Calculated properties

crystal; symmetry; system; expt.; method; remark; result
Ba2HfO4; I4/mmm; -; -; r²SCAN+rVV10; -; "density 7.42 g/cm³; energy above competing phases -9 meV/atom; cohesive energy 6.71 eV/atom"
In2SnS; I-42d; -; -; DFT-r2SCAN; -; formation energy -0.3 eV/atom
Tm2Ta3Ge4; P2_1/c; -; -; r²SCAN, for the best-conducting or the mean polarisation; above a zero of ε1 at 0.64 eV that is too damped to count; energy of the lowest plasmon for the best-conducting or the mean polarisation 18.49 eV
MnGeO4; I4_1md; -; -; r²SCAN+U; -; volume 9 Å³/atom
Fe7Ni3; C2/m; -; -; DFT-r2SCAN; -; "width of the hyperbolic range of photon energy 0.00 eV; chroma C* 3; lightness L* 80; redness a* 0.00; yellowness b* 3; least plasma energy over polarisations 6.13 eV"
BiSb3S6; P2_1/m; -; -; AMSET without the carriers' screening of phonons (r²SCAN's bands fitted to HSE06's, with spin-orbit coupling); -; "mobility of electrons at 600 K by AMSET 13 cm²/(V s); peak power factor with electrons at 600 K by AMSET 2.8 μW/(cm K²); Seebeck coefficient with 10¹⁹ electrons per cm³ at 600 K by AMSET -302 μV/K; peak figure of merit with electrons at 600 K for an assumed lattice 0.15; mobility of electrons at 600 K by AMSET along the second-best axis 11 cm²/(V s); rate at which polar phonons scatter electrons in the pure crystal at 600 K 253.9 per ps"
zinc-blende ZnSe; F-43m; -; refractive index = 2.66 (wavelength given as 500-600 nm); HSE06, on the structure from r²SCAN+rVV10, of the electrons alone, at long wavelengths; -; "refractive index in HSE06 2.454; birefringence in HSE06 0.000"
Co2GaGe2; P-3m1; -; -; DFT-r2SCAN; -; "root-mean-square Fermi velocity 5.24 10⁵ m/s; plasma frequency along a 4.38 eV; plasma frequency along b 4.38 eV; plasma frequency along c 2.98 eV"
Hf2ZrIrN; Cmcm; -; -; DFT-r2SCAN; -; net magnetic moment 0.0 μB/atom
Al2SeS; P3m1; (11-20) surface; -; r²SCAN+rVV10; -; ionization energy 4.7 eV
Y3InN2; P6_3/mmc; -; -; Boltzmann equation in r²SCAN; -; "share of the lattice thermal conductivity that is tunnelling between modes at 300 K by the Boltzmann equation in r2SCAN 2.36 %; mean width of the phonons, as a share of their frequency, in r2SCAN at 300 K 2.1 %"
ScHf3N4; Cmmm; -; -; DFT-r2SCAN; -; "width of the clear window above the lowest plasmon 0.15 eV; width of the hyperbolic range of photon energy 0.00 eV; chroma C* 16; lightness L* 97; redness a* -5; yellowness b* 15"
TeSe3O; P1; -; -; AMSET without the carriers' screening of phonons (r²SCAN's bands fitted to HSE06's, with spin-orbit coupling); -; "mobility of electrons at 600 K by AMSET 2 cm²/(V s); peak power factor with electrons at 600 K by AMSET 3.3 μW/(cm K²); Seebeck coefficient with 10¹⁹ electrons per cm³ at 600 K by AMSET -484 μV/K; peak figure of merit with electrons at 600 K for an assumed lattice 0.18; mobility of electrons at 600 K by AMSET along the second-best axis 2 cm²/(V s); rate at which polar phonons scatter electrons in the pure crystal at 600 K 371.4 per ps"
Zr2Ni2Pd; Immm; -; -; DFT-r2SCAN; -; "density 8.39 g/cm³; energy above competing phases 73 meV/atom; cohesive energy 5.45 eV/atom; states at Fermi level 0.84 per eV per atom"
Sr3(BO3)As; P6_3/mmc; (10-12) surface; -; r²SCAN+rVV10; -; surface energy 1.0 J/m2
Cd4TeSeS2; I-42m; -; -; r²SCAN+rVV10; -; "density 5.33 g/cm³; energy above competing phases 24 meV/atom; cohesive energy 2.76 eV/atom"